Calculated properties

formula & symmetry & system & functional & remark & result \\
\hline
vacancy-compensated Lu-doped Pca2₁ ZrO$_2$, Lu on 6.25% of cation sites and vacancies on 1.56% of O sites & - & (001) thin film, in-plane biaxial strain 0%, one Zr$_{30}$Lu$_2$O$_{63}$ quasirandom supercell, homogeneous ferroelectric switching with the path passing through the tetragonal polymorph & r2SCAN meta-GGA & not checked against measurements & switching barrier 31.4 meV per formula unit; energy of the reversed state relative to the start, with the dopants left in place 8.9 meV per formula unit; spontaneous polarization (half the charge switched along c) 47.1 μC/cm² \\
baddeleyite-type HfO$_2$ & - & Li–Y complex (Li$_{i}$–Y$_{Hf}$), most stable geometry for each charge state & DD-r2SCAN & not checked against measurements & relaxation volume (charge 0) 9.9 Å³; slope of the formation energy with tensile biaxial strain in the (001) plane (charge 0) -182 meV/%; slope of the formation energy with tensile strain under uniaxial stress along [100] (charge 0) -87 meV/% \\
Si2N2O & Cmc21 & N on O's site next to a vacancy of O, in its lowest form at each charge & DD-r2SCAN & not checked against measurements & relaxation volume (charge 0) -5.8 Å³ \\
AlCl3* dissociating to AlCl2* + Cl* on Al/Sc-terminated Al3Sc(111) at 2.5 acac/nm² & - & 2.03 nm² cell, acac: acetylacetonate & rev-vdW-DF2 & this method missed its lab check on clean surfaces' barriers; the barrier may be too high, as the path starts above the reactants' lowest state & energy of the transition state relative to the gas-phase reactant -1.32 eV \\
Pbcn-phase HfO$_2$:La, 6.25% cation-site substitution, 1.56% compensating V_O and 3.12% uncompensated V_O on the O sublattice & - & unstressed, disorder represented by a single Hf$_{30}$La$_2$O$_{61}$ quasirandom cell & r2SCAN meta-GGA & not checked against measurements; an electronic state is unsure & shortest edge of the pseudocubic cell 4.952 Å; middle edge of the pseudocubic cell 5.232 Å; longest edge of the pseudocubic cell 5.719 Å \\
ZnO & - & Li–Ag complex (Li$_{i}$–Ag$_{Zn}$), charge +1, Cs symmetry, local vibrational mode: the 4th highest of 5, mostly of atoms other than the defect's Li, in a phonon gap & r2SCAN meta-GGA & its lab check passed, but had no case like this & isotope shift of the harmonic wavenumber (⁶Li in place of ⁷Li at the defect's Li) 1.0 cm-1 \\
gaseous BCl2(OiPr) & - & name: dichloro(isopropoxy)borane & binary-encounter-Bethe (BEB) theory on G0W0 levels//ωB97X-D3(BJ) & this method missed its lab check & peak total electron-impact ionization cross section 18.2 Å² \\
AlN (hexagonal, P63mc) with 2.78% Ga occupancy on the Al site (1.3×10²¹ cm⁻³) & - & periodic neutral impurities, r2SCAN lattice of the undoped host, spin-orbit coupling neglected & r2SCAN meta-GGA & not checked against measurements & number of free carriers per dopant in the host's bands 0.00 \\
amorphous oxide with a metal composition of In:Ga:Zn = 5:1:6 & - & O atom (neighbours Ga at 1.82 Å (which has 4 O), In at 2.07 Å (5 O), In at 2.13 Å (5 O); 3.49 Å from the defect) at an O vacancy holding one H (charge +1; as H on metal; the missing O was bonded to 2 In and 2 Zn; nearest metals Zn at 1.7 Å, In at 2.0 Å, In at 2.6 Å, Zn at 2.8 Å and Zn at 3.0 Å) & r2SCAN ΔSCF & not checked against measurements; a learned potential made the glass; without the cell's charged background, about 0.2 eV higher per unit of positive charge & core-level O 1s binding-energy shift (relative to its element's mean in the defect-free film) 0.33 eV \\
In-Ga-O in the amorphous phase (In:Ga at. ratio 1:2) & - & Ga atom (bonded to 4 O; 3.74 Å from the defect) at interstitial H (charge +1; as a hydroxyl; nearest metals Ga at 2.5 Å, In at 2.9 Å, In at 2.9 Å, Ga at 3.0 Å and Ga at 3.2 Å) & LAK on r2SCAN geometries & such values missed their lab check; a learned potential made the glass; the structure isn't a minimum in HSE06 & quadrupole coupling C_Q of ⁷¹Ga -12.5 MHz \\
amorphous oxide with a metal composition of In:Ga:Zn = 1:2:1 & - & Ga atom (bonded to 4 O; 3.58 Å from the defect) at an O vacancy (charge 0; the missing O was bonded to 1 In, 1 Ga and 1 Zn; nearest metals In at 1.3 Å, Ga at 1.7 Å, Zn at 3.2 Å, In at 3.4 Å and Zn at 3.5 Å) & r2SCAN meta-GGA & such values missed their lab check; a learned potential made the glass; includes a lasting rearrangement of the glass & quadrupole coupling C_Q of ⁷¹Ga 22.7 MHz; field-gradient asymmetry η 0.43 \\
Ge(100)-(2×1), with one H on each dimer atom & - & reaction Ge-H* + Ti(NMe2)4 → Ge-Ti(NMe2)3* + HNMe2 (ligand exchange on a hydrogen-ended surface), 1.28 nm² cell & RPBE//r2SCAN+rVV10 & not checked against measurements; a lower path may exist & activation barrier (from the adsorbed state) 0.39 eV; transition-state energy (relative to the separated reactants) 0.95 eV; reverse barrier (from the adsorbed products) 0.03 eV; overall barrier (largest rise from any state to a later one, desorption included) 0.95 eV \\
barium-doped ZrO$_2$, antipolar orthorhombic phase (Pbca), 6.25% of cation sites doped, 3.12% of oxygen sites vacant as compensation & - & epitaxially strained to the (111) plane of the polar phase at +2% biaxial strain, in its own lowest-energy orientation, single Zr$_{30}$Ba$_2$O$_{62}$ SQS & r2SCAN+rVV10 & - & mean Bader charge of Ba 1.55 e; mean Bader charge of Zr 2.68 e; mean Bader charge of O -1.35 e \\
hydroxylated α-Al$_2$O$_3$(1-102) surface with 4.1 terminal and 4.1 bridging OH groups per nm² & - & band of the bend of OH bonded to Al (the lower in wavenumber of 2 such; one mode per cell) at the reacting site after the step O-H* + HfCl4 → O-HfCl3* + HCl, simulation cell of 1.2 nm² & DFT (PBEsol) & not checked against measurements; the product may have lower forms & infrared intensity (per cell, field normal to the surface) 1.7 km/mol \\
methyl-terminated OSG (SiCOH) with Me/Si ≈ 0.33 (Si$_{30}$C$_{10}$O$_{55}$H$_{30}$ cell) & - & reaction Si-CH3 + HBr → Si-Br + CH4 of one molecule with one Si-CH3 bond, representative scissile bond of 1.83 Å, attacked Si center bearing 3 O and 1 C, departing C bearing 3 H and 1 Si, angled 110°, 111° and 111° from that bond & r2SCAN+rVV10 & the glass is a bond-switching model & zero-point correction to the energy of the molecule beside the bond before it reacts (relative to the free gas and the empty glass) 0.05 eV; zero-point correction to the transition-state energy (relative to the free gas and the empty glass) 0.04 eV; zero-point correction to the reaction energy (from the free gas and the empty glass, with the by-product removed to the gas) 0.08 eV \\
cubic BN (F-43m) doped with C on 1.56% of the B sites (1.3×10²¹ cm⁻³) & - & periodic dopant array, charge state q = 0, cell fixed to the undoped r2SCAN lattice, local symmetry 3m, no SOC & TASK on r2SCAN geometries & not checked against measurements & shift on doping of the lowest level into which the conduction band edge splits (minority spin) -0.356 eV; spectral weight of the lowest level into which the conduction band edge splits (minority spin) 26 %; shift on doping of the second-lowest level into which the conduction band edge splits (minority spin) 0.026 eV; spectral weight of the second-lowest level into which the conduction band edge splits (minority spin) 66 %; shift on doping of the third-lowest level into which the conduction band edge splits (minority spin) 0.931 eV; spectral weight of the third-lowest level into which the conduction band edge splits (minority spin) 7 % \\
layered hexagonal ZnO alloyed with Li and Y (4.17% and 4.17% of the cation sublattice, respectively), flat layers imposed & - & unstressed, disorder represented by a single Zn$_{44}$Li$_2$Y$_2$O$_{48}$ quasirandom cell & DFT (PBEsol) & not checked against measurements & lattice constant a 3.428 Å; lattice constant c 4.505 Å \\
amorphous oxide with a metal composition of In:Ga:Zn = 1:4:1 & - & In atom (bonded to 5 O at 2.08 to 2.20 Å), melt-quench model no. 6, without defects & LAK on r2SCAN geometries & such values missed their lab check, which had only other elements; a learned potential made the glass; the sign means little, as η is near 1 & quadrupole coupling C_Q of ¹¹⁵In -143 MHz \\
gaseous dicobalt octacarbonyl (Co2(CO)8) & - & C atom (bonded to O and 2 Co; one of 2 alike), free molecule & r2SCAN+rVV10 & - & bond length C-O 1.16 Å; shortest bond length C-Co 1.93 Å; longest bond length C-Co 1.94 Å \\
gaseous PtOF & - & name: fluorooxoplatinum & G0W0@ωB97X-D3(BJ)//ωB97X-D3(BJ) & not checked against measurements; a ground state's spin is unsure & binding energy of occupied level 1 (counted from the highest, with levels of like energy grouped) 11.1 eV; binding energy of occupied level 2 (counted from the highest, with levels of like energy grouped) 11.6 eV; binding energy of occupied level 3 (counted from the highest, with levels of like energy grouped) 11.7 eV; binding energy of occupied level 4 (counted from the highest, with levels of like energy grouped) 12.7 eV; binding energy of occupied level 5 (counted from the highest, with levels of like energy grouped) 13.1 eV; binding energy of occupied level 6 (counted from the highest, with levels of like energy grouped) 13.4 eV \\
cubic TaC & Fm-3m, #225 & - & PBEsol + non-self-consistent spin-orbit coupling on rescaled r2SCAN geometries & not checked against measurements & bulk ballistic conductance per area at 300 K (along [10-1]) 1.08 ×10¹⁵ S/m² \\
Ga vacancy (V_Ga) near the heterojunction of pseudomorphic Al$_{0.25}$Ga$_{0.75}$N with GaN(0001) & - & 6.1 Å into the Al0.25Ga0.75N from interface 2, the N face, (000-1), of GaN against Al0.25Ga0.75N, at a site bonded to 4 N, Fermi level at the VBM of GaN, against α-Ga & HSE06 hybrid DFT & one site in one model; a hybrid's energy for a metal is a doubtful reference; not checked against measurements & formation energy (charge 0) 7.85 eV; formation energy (charge -1) 9.16 eV; formation energy (charge -2) 10.83 eV; formation energy (charge -3) 12.92 eV \\
reaction AlI3* → AlI2* + I* on Al-terminated γ-TiAl(110) precovered with 17.5 Al per nm² & - & A = 1.37 nm² & r2SCAN+rVV10//rev-vdW-DF2 & the same calculation in rev-vdW-DF2 missed its lab check on clean surfaces' barriers; the slab's lower magnetic state isn't used; the clean surface's value is doubtful & energy of the transition state less that on the clean surface, both relative to the gas 0.81 eV \\
amorphous oxide with a metal composition of In:Ga:Zn = 2:3:1 & - & O atom (bonded to 1 In and 2 Ga; 2.45 Å from the defect) at interstitial H (charge +1; as a hydroxyl; nearest metals Zn at 2.3 Å, Zn at 2.4 Å, Ga at 2.4 Å, Ga at 2.5 Å and In at 3.0 Å) & r2SCAN meta-GGA & such values missed their lab check; a learned potential made the glass & quadrupole coupling C_Q of ¹⁷O 4.12 MHz; field-gradient asymmetry η 0.78 \\
hydroxylated (101) surface of α-cristobalite SiO$_2$, 4.9 OH nm⁻², all single silanols & - & reaction O-ZnCl* + Sb(SiMe3)3 → O-Zn(Sb(SiMe3)2)* + SiMe3Cl (ligand swap with a co-reactant; following O-H* + ZnCl2 → O-ZnCl* + HCl; the grafted Zn is bonded to one O and one OH of the surface), surface supercell of 1.63 nm² & r2SCAN+rVV10 & not checked against measurements & adsorption energy before reaction (negative if bound) -1.53 eV; reaction energy (from the separated reactants to the separated products) -0.61 eV; reaction energy (from the separated reactants to the separated products, at the best site found) -0.73 eV; reaction energy (from the separated reactants to the adsorbed products, before desorption) -1.19 eV; desorption energy of the gaseous product 0.58 eV \\
In-Ga-O in the amorphous phase (In:Ga at. ratio 1:5) & - & H on metal at interstitial H (charge -1) & HSE06 on r2SCAN geometries & such values missed their lab check, which had only other elements; a learned potential made the glass; some sites include a lasting rearrangement of the glass; most sites probably have a lower form & size of the quadrupole coupling C_Q of ²H (mean over 32 sites) 0.071 MHz; size of the quadrupole coupling C_Q of ²H (lowest of 32 sites) 0.040 MHz; size of the quadrupole coupling C_Q of ²H (highest of 32 sites) 0.093 MHz; scatter (1σ) of the size of the quadrupole coupling C_Q of ²H (over 32 sites) 0.015 MHz; size of the quadrupole coupling C_Q of ²H (mean over the 14 sites where it's bonded to 1 Ga) 0.079 MHz; size of the quadrupole coupling C_Q of ²H (mean over the 6 sites where it's bonded to 2 Ga) 0.063 MHz \\
the reactant complex of the gas-phase oxidative addition CoH(PF3)3 + SiH2Cl2 → CoH2(SiHCl2)(PF3)3 & - & singlet & PW6B95-D3(BJ)//ωB97X-D3(BJ) & not checked against measurements & enthalpy at 298 K relative to the separated reactants -56.6 kJ/mol \\
cubic Cu & Fm-3m, #225 & vacancy-assisted Cd migration, substitutional on the Cu site, paired with V_Cu & optB86b-vdW on r2SCAN geometries & not checked against measurements & migration barrier (in all three dimensions) 0.74 eV; top of the highest hop in which the guest moves (above the lowest guest-vacancy pair) 0.39 eV; solute-vacancy binding energy (positive if they attract) 0.24 eV \\
the aqueous cleavage of the Si-O bond of Si(OH)2F-OSi(OH)3 (a cluster model of SiO2) by HF2⁻ & - & no further explicit waters, etchant at 1 mol/L, associative path & ωB97M-V/C-PCM//B3LYP-D4 & this method missed its lab check; with so few waters the separated reactants lie too high, so the etchant seems too reactive & Gibbs energy of the reactant complex relative to the separated reactants (25 °C) -15.7 kJ/mol; Gibbs energy of the first transition state relative to the separated reactants (Si-F forms, 25 °C) 5.1 kJ/mol; Gibbs energy of the intermediate relative to the separated reactants (adduct, 25 °C) -12.4 kJ/mol; Gibbs energy of the second transition state relative to the separated reactants (Si-O breaks and H transfer, 25 °C) 21.8 kJ/mol; Gibbs energy of the product complex relative to the separated reactants (25 °C) -33.2 kJ/mol \\
pristine Ta(110) slab & - & band of the bend of CH bonded to two C and two Ta (mixed with the C-C stretch of CH bonded to two C and two Ta; the 3rd highest in wavenumber of 9 such; one mode per cell) at the reacting site after the step RuCp2 → Ru(C5H5)* + C5H5*, simulation cell of 1.2 nm² & DFT (PBEsol) & such values missed their lab check in r2SCAN+rVV10; the product may have lower forms & harmonic wavenumber 1128 cm-1 \\
grain boundary diffusion of Ag along the Σ7 (321)[-111] symmetric tilt boundary in fcc Rh & - & - & DFT (PBEsol) & the same calculation in r2SCAN missed its lab check & segregation energy from its most stable site in bulk Rh (negative if bound) -0.29 eV \\
amorphous oxide with a metal composition of In:Ga:Zn = 2:1:1 & - & O atom (bonded to 1 In and 3 Zn; 2.50 Å from the defect) at an O vacancy holding one H (charge -1; as H on metal; the missing O was bonded to 1 In, 1 Ga and 1 Zn; nearest metals Zn at 1.5 Å, Ga at 1.8 Å, In at 2.0 Å, Ga at 2.7 Å and Zn at 3.5 Å) & HSE06 on r2SCAN geometries & such values missed their lab check; a learned potential made the glass; the structure isn't a minimum in HSE06; it may ionize in a larger cell; metals trap two of the electrons, and in HSE06 such forms are almost never as stable as charge +1 & quadrupole coupling C_Q of ¹⁷O -2.61 MHz \\